When TaRu2Pd (space group P4/mmm) is calculated with r2SCAN meta-GGA, the number of electrons in occupied 5d states per Ta atom is 3.8, the DOS-weighted average of E − E_F over occupied Ta 5d states is -2.99 eV, the number of electrons in occupied 4d states per Ru atom is 7.3, the DOS-weighted average of E − E_F over occupied Ru 4d states is -2.54 eV, the number of electrons in occupied 4d states per Pd atom is 9.0 and the DOS-weighted average of E − E_F over occupied Pd 4d states is -4.00 eV.
When CuC₁₀N₂H₆I₄Cl₂ (space group P-1, #2) is calculated with r2SCAN+rVV10 shifted to the HSE06 gap, the direct-transition absorption onset at α = 1 × 10⁴ cm⁻¹ is 3.04 eV, the computed excess of the optical onset over the energy gap is 0.34 eV, the direct-transition absorption onset at α = 10 × 10⁴ cm⁻¹ is 4.48 eV, the absorption coefficient at 589 nm from direct transitions is 0.00 per μm and the η_max of an ideal 0.5 μm thick solar cell (direct transitions only) is 3.6 %.
When RhInLi₂O₄ (space group P2/m, #10) is calculated with r2SCAN meta-GGA, the avg. Bader vol. (Li) is 3.2 Å3, the avg. Bader vol. (In) is 11.1 Å3, the avg. Bader vol. (Rh) is 12.0 Å3 and the avg. Bader vol. (O) is 12.8 Å3.
We ran r2SCAN meta-GGA on RhLa₂ (space group Pnma, #62) and found that its reflectance at a wavelength of 450 nm is 49 %, its reflectance at a wavelength of 550 nm is 51 %, its reflectance at a wavelength of 633 nm is 52 % and its reflectance at a wavelength of 650 nm is 51 %.